gallium(III) nitride (GaN), complex of a cadmium-on-gallium substitution and a zinc-on-gallium substitution (Cd_{Ga}–Zn_{Ga}), charge -1, spin 1/2, about C1 symmetry, nucleus: Cd with 4 N at 2.15 to 2.22 Å, part of the defect, 2.22 Å from the atom with the most spin / HSE06 (remark: the isotropic part lacks core polarization) / cadmium-111 principal hyperfine constant smallest in magnitude 212 MHz / principal component of the ¹¹¹Cd A tensor intermediate in absolute value 334 MHz / largest-magnitude eigenvalue of the ¹¹¹Cd hyperfine tensor A 349 MHz